- Hf3Cu2Al7 (No. 12), Mn-for-Cu substitution, 1 in 6: HSE12s density of states within about 0.4 eV of the Fermi level 0.243 states/eV per atom